First-principles data

crystal; case; functional; net intrinsic atomic orbital charge of the outer-sphere water molecules [e]
[ReO3(H2PO4)(H2O)2] in water; "octahedral, singlet, ligand bound by 1 phosphoryl O, protonated at phosphoryl O ×2; ligand, in any protonation state: phosphate"; ωB97M-V/SMD//B3LYP-D4 with 12 explicit outer waters; 0.32